We ran r2SCAN on Li₂MgIr (space group #215) and found that its mass density is 6.57 g/cc, its signed distance to the hull of all other phases (positive above) is 122 meV/atom, its E_coh per atom is 3.15 eV per atom and its N(E_F) is 0.32 per eV per atom.
We ran r2SCAN+rVV10 on NaBeBO₃ (space group #176) and found that its mass density is 2.54 g/cc, its signed distance to the hull of all other phases (positive above) is 36 meV/atom and its E_coh per atom is 5.93 eV per atom.
We ran r2SCAN+rVV10 on WB₂Se₃S (space group #156) and found that its mass density is 6.44 g/cc, its signed distance to the hull of all other phases (positive above) is 39 meV/atom and its E_coh per atom is 5.01 eV per atom.
We ran r2SCAN on NaY(CN₂)₂ (space group #166) and found that its mass density is 2.79 g/cc, its signed distance to the hull of all other phases (positive above) is 83 meV/atom and its E_coh per atom is 5.73 eV per atom.
We ran r2SCAN+rVV10 on BrF₃ (space group #36) and found that its mass density is 3.81 g/cc, its signed distance to the hull of all other phases (positive above) is -32 meV/atom and its E_coh per atom is 1.99 eV per atom.
When WTeO5 (space group P21) is calculated with r2SCAN+rVV10, the mass density is 6.26 g/cc, the signed distance to the hull of all other phases (positive above) is 35 meV/atom and the E_coh per atom is 5.37 eV per atom.
When SiBrCl (space group P21/m) is calculated with r2SCAN+D4, the mass density is 2.62 g/cc and the signed distance to the hull of all other phases (positive above) is 61 meV/atom.
We ran r2SCAN+rVV10 on rock salt ThC and found that its mass density is 10.60 g/cc, its signed distance to the hull of all other phases (positive above) is -5 meV/atom, its E_coh per atom is 7.46 eV per atom and its N(E_F) is 0.41 per eV per atom. When ThC (Fm-3m) is measured, the density is 10.7 g/cm³ and the cohesive energy is 1435 kJ/mol (heats of formation).
We ran r2SCAN+rVV10 on Zn2In2N3F (space group Pmc21) and found that its mass density is 6.15 g/cc, its signed distance to the hull of all other phases (positive above) is 16 meV/atom and its E_coh per atom is 3.56 eV per atom.
When Sc2MoO6 (space group P321) is calculated with r2SCAN+U, the mass density is 4.47 g/cc.
When SbTe2 (space group P-3m1) is calculated with vdW-DF3-opt2, the mass density is 6.52 g/cc, the signed distance to the hull of all other phases (positive above) is 54 meV/atom and the N(E_F) is 0.61 per eV per atom.
When Ca₃Pd₄Tl₄ (space group #217) is calculated with r2SCAN, the mass density is 8.18 g/cc, the signed distance to the hull of all other phases (positive above) is 127 meV/atom, the E_coh per atom is 3.23 eV per atom and the N(E_F) is 0.29 per eV per atom.
We ran r2SCAN on Rb₂MgSiS₄ (space group #5) and found that its mass density is 2.51 g/cc, its signed distance to the hull of all other phases (positive above) is 21 meV/atom and its E_coh per atom is 3.84 eV per atom.
When CsCuF₄ (space group #140) is calculated with r2SCAN, the mass density is 3.84 g/cc and the E_coh per atom is 3.49 eV per atom.
We ran r2SCAN on ReAlSi (space group #63) and found that its mass density is 9.94 g/cc, its signed distance to the hull of all other phases (positive above) is 49 meV/atom and its E_coh per atom is 5.69 eV per atom.
When Co₂Ir (space group #62) is calculated with PBE, the mass density is 14.11 g/cc, the signed distance to the hull of all other phases (positive above) is 18 meV/atom, the E_coh per atom is 5.77 eV per atom and the N(E_F) is 1.33 per eV per atom.
We ran r2SCAN+rVV10 on RbZnSb (space group P63/mmc) and found that its mass density is 4.59 g/cc, its signed distance to the hull of all other phases (positive above) is -95 meV/atom and its E_coh per atom is 2.26 eV per atom.
We ran r2SCAN+D4 on Li2CN2 (space group I4/mmm) and found that its mass density is 1.56 g/cc and its signed distance to the hull of all other phases (positive above) is -362 meV/atom. Experimentally, it has a density of 1.51 g/cm³ (tetragonal).
When TiRu₂Zn (space group #225) is calculated with r2SCAN, the mass density is 9.45 g/cc, the signed distance to the hull of all other phases (positive above) is 102 meV/atom, the E_coh per atom is 5.06 eV per atom and the N(E_F) is 1.35 per eV per atom.
When CsBi₃S₅ (space group #62) is calculated with r2SCAN+rVV10, the mass density is 5.86 g/cc, the signed distance to the hull of all other phases (positive above) is 24 meV/atom and the E_coh per atom is 3.31 eV per atom.
We ran r2SCAN+rVV10 on Na₄WMo₃O₁₄ (space group #1) and found that its mass density is 4.84 g/cc, its signed distance to the hull of all other phases (positive above) is 27 meV/atom and its E_coh per atom is 5.45 eV per atom.
We ran r2SCAN on pyrochlore Sm₂Zr₂O₇ and found that its mass density is 6.60 g/cc and its signed distance to the hull of all other phases (positive above) is -1 meV/atom. In experiments on it, the density is 6.49 g/cm³.
When Sr₂Cl (space group #164) is calculated with r2SCAN, the mass density is 3.07 g/cc, the E_coh per atom is 2.97 eV per atom and the N(E_F) is 0.176 per eV per atom.
We ran r2SCAN on Li₅Nb₅W₃O₂₄ (space group #146) and found that its mass density is 5.66 g/cc, its signed distance to the hull of all other phases (positive above) is 11 meV/atom and its E_coh per atom is 6.21 eV per atom.